Calculated properties

Compound & Symmetry & System & Theory & Density of states within about 0.2 eV of the Fermi level [states/eV per atom] \\
\hline
MgRh2Si & Cmcm & (001) surface, 10.5 Å film & r²SCAN & 0.413 \\
(1 0 0) orthorhombic NbPt surface & Pmma, No. 51 & 9.2 Å thick & r²SCAN & 0.992 \\